Calculated properties

[HSE06 (partly with r2SCAN force constants) + T-matrix and Boltzmann transport] 3C-SiC (space group F-43m), Zn on C's site, charge +1, 3 unpaired electrons, no free-carrier scattering, 1e20 defects/cm³ (remark: the same calculation in r2SCAN missed its lab check on dopants that give free carriers; leaves out scattering by the defect's spin or reorientation; from a small supercell, whose images affect the defect strongly): mean phonon-defect scattering rate from the mass change alone (2 THz) = 0.27 ns⁻¹, mean phonon-defect scattering rate from the mass change alone (3 THz) = 1.7 ns⁻¹, mean phonon-defect scattering rate from the mass change alone (4 THz) = 7.8 ns⁻¹, mean phonon-defect scattering rate from the mass change alone (6 THz) = 120 ns⁻¹, mean phonon-defect scattering rate from the mass change alone (8 THz) = 120 ns⁻¹, mean phonon-defect scattering rate from the mass change alone (12 THz) = 53 ns⁻¹
[r2SCAN + T-matrix and Boltzmann transport] zinc blende Ge0.5Si0.5 (space group F-43m), Er-on-Si substitution, ordered structure, charge state -1, off-center Er, free-carrier scattering neglected, defect concentration 1 × 10²⁰ cm⁻³ (remark: this method missed its lab check on dopants that give free carriers; the real, disordered material conducts heat much less well; rough, as an atom is too loosely held to be harmonic): mean phonon-defect scattering rate from the mass change alone (0.5 THz) = 0.038 ns⁻¹, mean phonon-defect scattering rate from the mass change alone (1 THz) = 0.80 ns⁻¹, mean phonon-defect scattering rate from the mass change alone (1.5 THz) = 7.6 ns⁻¹, mean phonon-defect scattering rate from the mass change alone (2 THz) = 92 ns⁻¹, mean phonon-defect scattering rate from the mass change alone (3 THz) = 56 ns⁻¹, mean phonon-defect scattering rate from the mass change alone (4 THz) = 34 ns⁻¹
[HSE06 (partly with r2SCAN force constants) + T-matrix and Boltzmann transport] β-Ga2O3 (space group C2/m), Al-on-Ga substitution, tetrahedrally coordinated Ga site, neutral charge state, defect density 1×10^20 cm^-3 (remark: the same calculation in r2SCAN missed its lab check): mean phonon-defect scattering rate from the mass change alone (1.5 THz) = 0.14 ns⁻¹, mean phonon-defect scattering rate from the mass change alone (2 THz) = 0.52 ns⁻¹, mean phonon-defect scattering rate from the mass change alone (3 THz) = 2.2 ns⁻¹, mean phonon-defect scattering rate from the mass change alone (4 THz) = 10 ns⁻¹, mean phonon-defect scattering rate from the mass change alone (6 THz) = 38 ns⁻¹
[PBEsol (partly with r2SCAN force constants) + T-matrix and Boltzmann transport] MgO, As-on-O substitution, [defect] = 1×10²⁰ cm⁻³, q = -1, ignoring scattering from mobile carriers (remark: the same calculation in r2SCAN missed its lab check on dopants that give free carriers): mean phonon-defect scattering rate from the mass change alone (2 THz) = 0.70 ns⁻¹, mean phonon-defect scattering rate from the mass change alone (3 THz) = 5.0 ns⁻¹, mean phonon-defect scattering rate from the mass change alone (4 THz) = 30 ns⁻¹, mean phonon-defect scattering rate from the mass change alone (6 THz) = 160 ns⁻¹, mean phonon-defect scattering rate from the mass change alone (8 THz) = 27 ns⁻¹, mean phonon-defect scattering rate from the mass change alone (12 THz) = 20 ns⁻¹
[r2SCAN + T-matrix and Boltzmann transport] AlN, Ge-on-Al substitution, [defect] = 1×10²⁰ cm⁻³, q = -1, ignoring scattering from mobile carriers (remark: this method missed its lab check on dopants that give free carriers): mean phonon-defect scattering rate from the mass change alone (2 THz) = 0.38 ns⁻¹, mean phonon-defect scattering rate from the mass change alone (3 THz) = 2.5 ns⁻¹, mean phonon-defect scattering rate from the mass change alone (4 THz) = 13 ns⁻¹, mean phonon-defect scattering rate from the mass change alone (6 THz) = 160 ns⁻¹, mean phonon-defect scattering rate from the mass change alone (8 THz) = 60 ns⁻¹, mean phonon-defect scattering rate from the mass change alone (12 THz) = 55 ns⁻¹
[PBEsol (partly with r2SCAN force constants) + T-matrix and Boltzmann transport] zinc-blende GaAs (space group F-43m), W on Ga's site, charge +1, 2 unpaired electrons, no free-carrier scattering, 1e20 defects/cm³ (remark: the same calculation in r2SCAN missed its lab check on dopants that give free carriers; leaves out scattering by the defect's spin or reorientation): mean phonon-defect scattering rate from the mass change alone (0.5 THz) = 0.041 ns⁻¹, mean phonon-defect scattering rate from the mass change alone (1 THz) = 1.2 ns⁻¹, mean phonon-defect scattering rate from the mass change alone (1.5 THz) = 37 ns⁻¹, mean phonon-defect scattering rate from the mass change alone (2 THz) = 39 ns⁻¹, mean phonon-defect scattering rate from the mass change alone (3 THz) = 21 ns⁻¹, mean phonon-defect scattering rate from the mass change alone (4 THz) = 12 ns⁻¹
[r2SCAN + T-matrix and Boltzmann transport] diamond cubic Si (space group Fd-3m), Y on Si's site, charge -1, Y relaxed off the site, no free-carrier scattering, 1e20 defects/cm³ (remark: this method missed its lab check on dopants that give free carriers; rough, as an atom is too loosely held to be harmonic): mean phonon-defect scattering rate from the mass change alone (1 THz) = 0.14 ns⁻¹, mean phonon-defect scattering rate from the mass change alone (1.5 THz) = 0.87 ns⁻¹, mean phonon-defect scattering rate from the mass change alone (2 THz) = 4.0 ns⁻¹, mean phonon-defect scattering rate from the mass change alone (3 THz) = 110 ns⁻¹, mean phonon-defect scattering rate from the mass change alone (4 THz) = 94 ns⁻¹, mean phonon-defect scattering rate from the mass change alone (6 THz) = 49 ns⁻¹